{"compound": "AlInTe3(0001) surface", "space_group": "R-3", "system": "film 19.5 angstroms in thickness", "method": "PBEsol", "average nearest-neighbor distance [Å]": 2.798, "film thickness measured between the outermost atomic centers [Å]": 16.45, "minimum distance between any two atoms [Å]": 2.766}
{"compound": "PtSeTe", "space_group": "P3m1", "method": "PBEsol", "remark": "doubtful: it includes the strain energy of another functional's geometry", "heat of formation [eV/atom]": -0.41}
{"compound": "Pt2YKP2", "space_group": "Pmm2", "system": "neutral P vacancy (site 1 of 2), pure-element reservoirs, 24-atom supercell", "method": "PBE", "energy of formation [eV]": 1.86}
{"compound": "SnGe", "space_group": "F-43m", "method": "PBEsol", "DOS near EF (about ±0.4 eV) [states/eV per atom]": 0.062}
{"compound": "Ti2HfN3(110) surface", "space_group": "I4/mmm", "system": "film 6.5 angstroms in thickness", "method": "PBE", "DOS near EF (about ±0.2 eV) [states/eV per atom]": 0.355}
{"compound": "α-Ta", "method": "r²SCAN", "DOS near EF (about ±0.4 eV) [states/eV per atom]": 1.234}
{"compound": "ZrHfSr2O6", "space_group": "I4/m", "method": "PBE", "static εr": 46.3}
{"compound": "TiZr2Hf3N6(100) surface", "space_group": "C2/m", "system": "film 4.7 angstroms in thickness", "method": "r²SCAN", "computed VBM–CBM gap [eV]": 0.00}